crystal, symmetry, system, theory, remark, result
Al3PAs2, No. 156, +1% isotropic strain within the (0001) plane, HSE06@PBE, -, computed band gap 2.09 eV
ordered Hf0.2Zr0.8N, No. 87, uniaxially strained by -0.5% along [001], DFT (PBEsol), -, lattice constant a 7.190 Å; lattice constant c 4.515 Å; density 8.729 g/cm³; mean distance to the nearest neighbour 2.247 Å; shortest distance from N to its first shell of neighbours 2.237 Å; longest distance from N to its first shell of neighbours 2.300 Å
KLaNbRuO6, No. 216, -, DFT (r2SCAN), -, density of states within about 0.2 eV of the Fermi level 0.269 states/eV per atom; spin polarisation near the Fermi level -99.52 %; largest spin moment on one atom 0.809 μB
TiWVN3, No. 44, -, PET-OMat-S (machine-learned potential), -, volume 9.6 Å³ per atom
Y2Sc2GaN5, No. 160, -, DFT (LDA), -, computed smallest direct gap 1.076 eV
Ge5S3Se7, P3m1, on the lattice of Sn5S3Se7, rev-vdW-DF2, -, density of states within about 0.4 eV of the Fermi level 0.446 states/eV per atom
α-CsCl, Pm-3m, "+1.5% biaxial strain in the (111) plane, other dimensions held", DFT (PBEsol), -, "energy relative to the unstrained cell 1.624 meV/atom; mean in-plane stress, positive in tension 0.583 GPa"
BaK2S2, No. 164, uniaxially strained by +1% along [11-20], PET-OMAD-S+D3(BJ) (machine-learned potential), -, volume 30.3 Å³ per atom
Li2MnCo3O8, No. 160, -, PET-OMat-S (machine-learned potential), -, volume 9.8 Å³ per atom
Sc2InN3, No. 139, -, PET-OMat-S (machine-learned potential), without LO-TO splitting, top optical phonon 559 cm⁻¹
Pb3Zr2TiO9, No. 38, -3% isotropic strain within the (100) plane, r²SCAN0, "doubtful: the step to a band edge, which was taken from another method's bands, may not hold here", computed band gap 5.02 eV
Ti3Mn3InSb, No. 38, -, DFT (PBEsol), doubtful, volume 15.4 Å³ per atom